Task: estimate the HSE06 ΔSCF on r2SCAN+rVV10 geometries result for a surface Zn atom (bonded to 3 O, and to O of the adsorbate; 1.3 Å below the adsorbate-free surface's top heavy atom; one of 2 alike) beside the adsorbed product of the step OH* + H2O2 → OOH* + H2O on hydroxylated (0001) surface of wurtzite ZnO with 5.6 bridging OH groups per nm² (areal coverage of 0.92 per square nanometer) (remark: the slab has an unscreened polarization field; the slab's own field lowers the top's lines by roughly 0.2 eV against the substrate's; its calibration, in a metal, may not carry over; the product may have lower forms).
Answer: EB(Zn 2p3/2) (adsorbate-free surface E_vac = 0, calibrated to one experimental line) 1024.22 eV